Simulation summary

LaTl$_2$BiSe$_4$ in No. 10, neutral Se-on-Bi antisite defect, 32-atom cell, from the pure elements | hybrid DFT (HSE06) (remark: doubtful: it includes the strain energy of another functional's geometry) | formation energy 3.00 eV
RuGa$_2$Al$_6$ in No. 157, neutral N interstitial, 27-atom cell, from the pure elements | DFT-PBEsol | formation energy -0.52 eV
La$_4$Pd$_2$Ag$_5$ in No. 2, neutral Ag-site vacancy (site 3 of 3), 33-atom cell, from the pure elements | DFT (r2SCAN) | formation energy 0.47 eV
ZrRuPdGa in No. 119, neutral Ru-on-Ga antisite defect, 32-atom cell, from the pure elements | PET-OMat-S (machine-learned potential) | formation energy 1.65 eV
K$_2$AuAgO$_4$ in No. 38, neutral O-site vacancy (site 1 of 2), 32-atom cell, from the pure elements | DFT-PBEsol | formation energy 1.79 eV
Mn$_2$CoSb in No. 216, neutral Sb-site vacancy, 32-atom cell, from the pure elements | PET-OMat-S (machine-learned potential) | formation energy 0.19 eV
ScNi5Ga7 in C2, neutral Ga vacancy (next to 7 Ga, 6 Ni and 1 Sc), 26-atom cell, from the pure elements | OFR2 (remark: doubtful: it includes the strain energy of another functional's geometry) | formation energy 1.05 eV
LiBa$_3$Nb$_2$O$_9$ in No. 164, neutral Li-on-Ba antisite defect (site 1 of 2), 45-atom cell, from the pure elements | DFT-PBEsol | formation energy 5.03 eV
WO$_3$ (tungsten trioxide) in No. 113, neutral Cu interstitial, 32-atom cell, W-rich | DFT (r2SCAN) | formation energy 1.44 eV
Hf3Zr2TaN6 in P3m1, neutral Hf vacancy (site 3 of 3), 48-atom cell, from the pure elements | DFT (r2SCAN) | formation energy 2.41 eV
Ba$_2$MgP$_2$ in No. 72, neutral Mg self-interstitial, 30-atom cell, from the pure elements | DFT-PBEsol | formation energy 1.26 eV
ZrGaAl in No. 62, neutral Zr-on-Ga antisite defect, 24-atom cell, from the pure elements | DFT (r2SCAN) | formation energy 3.27 eV